Computed values

With DFT (r2SCAN), we obtain for HfNbTi2Si4 in Pmmm (remark: doubtful: the cell's symmetry or starting geometry may have kept it from a lower structure) an atomic volume of 16 Å^3/atom.